DFT results

When an As dangling bond (backed by two Ga and one In) with O in place of the As near the interface of Al2O3 on In0.5Ga0.5As(110) (In0.5Ga0.5As side of interface 2, the lower (110) face of In0.5Ga0.5As against Al2O3, 1.0 Å in) is calculated with HISS (remark: one site in one model; the defect moves or rebonds away from this site; a nearby site is lower; a lower state of another sort isn't counted; includes a wider rearrangement of the stack; the same calculation in HSE06 missed its lab check), the transition level above valence band of In0.5Ga0.5As (0/-2) is 0.41 eV.